Calculated properties

La3Mn2Sb3O14 (space group R-3m, rhombohedral) was studied in PBEsol+DMFT, where its long-time d-shell moment in the paramagnet (maximum over sites) equals 4.851 μB and its largest instantaneous d-shell moment m_inst equals 4.867 μB.
Within PBEsol, Bi5As3Te6 (space group Pm) is found to have a volume of 30.7 Å³/atom.